DFT results

r²SCAN+U predicts that Mg4W2O9 in No. 15 has a nearest-neighbour W–O distance of 1.82 angstrom and a nearest-neighbour Mg–O distance of 2.00 angstrom.
r²SCAN gives O3-type NaTiS2 a nearest-neighbour Ti–S distance of 2.50 angstrom and a nearest-neighbour Na–S distance of 2.81 angstrom.
r²SCAN gives Li2DyZrF8 in No. 82 a nearest-neighbour Li–F distance of 1.88 angstrom, a nearest-neighbour Zr–F distance of 2.21 angstrom and a nearest-neighbour Dy–F distance of 2.26 angstrom.
r²SCAN predicts that Ba3TiSn2O9 in No. 164 has a nearest-neighbour Ti–O distance of 1.99 angstrom, a nearest-neighbour Sn–O distance of 2.06 angstrom and a nearest-neighbour Ba–O distance of 2.87 angstrom.
r²SCAN+rVV10 gives ordered InAs0.5P0.5 in No. 122 a nearest-neighbour In–P distance of 2.55 angstrom and a nearest-neighbour In–As distance of 2.63 angstrom.
r²SCAN+rVV10 predicts that Ga2TeSe2 in No. 109 has a nearest-neighbour Ga–Se distance of 2.41 angstrom and a nearest-neighbour Ga–Te distance of 2.57 angstrom.
r²SCAN gives MgCr3(SO4)6 in No. 146 a nearest-neighbour S–O distance of 1.44 angstrom, a nearest-neighbour Cr–O distance of 1.90 angstrom and a nearest-neighbour Mg–O distance of 2.03 angstrom.
r²SCAN predicts that NbCoRuPt in No. 47 has a nearest-neighbour Co–Pt distance of 2.68 angstrom and a nearest-neighbour Nb–Ru distance of 2.68 angstrom.
r²SCAN+rVV10 predicts that anorpiment (As2S3) in P-1 has a nearest-neighbour As–S distance of 2.26 angstrom.
r²SCAN+rVV10 gives PuSe2Br2 in No. 2 a shortest Se–Se bond length of 2.31 angstrom and a nearest-neighbour Pu–Br distance of 2.87 angstrom.
r²SCAN predicts that Ba2LaNbO6 in No. 12 has a nearest-neighbour Nb–O distance of 2.00 angstrom, a nearest-neighbour La–O distance of 2.39 angstrom and a nearest-neighbour Ba–O distance of 2.69 angstrom.
r²SCAN+rVV10 predicts that CdIn4Sb4S in R3m has a nearest-neighbour In–S distance of 2.51 angstrom, a nearest-neighbour Cd–S distance of 2.73 angstrom, a nearest-neighbour Cd–Sb distance of 2.77 angstrom and a nearest-neighbour In–Sb distance of 2.79 angstrom.
r²SCAN+rVV10 gives merenskyite (PdTe2) a nearest-neighbour Pd–Te distance of 2.71 angstrom.
r²SCAN predicts that Hf7ZrO16 in P1 has a nearest-neighbour Hf–O distance of 2.03 angstrom and a nearest-neighbour Zr–O distance of 2.04 angstrom.
r²SCAN+U gives CaNiP2O7 in No. 2 a nearest-neighbour P–O distance of 1.50 angstrom, a nearest-neighbour Ni–O distance of 2.03 angstrom and a nearest-neighbour Ca–O distance of 2.31 angstrom.
r²SCAN+rVV10 predicts that BeSnF4 in No. 11 has a nearest-neighbour Be–F distance of 1.54 angstrom and a nearest-neighbour Sn–F distance of 2.13 angstrom.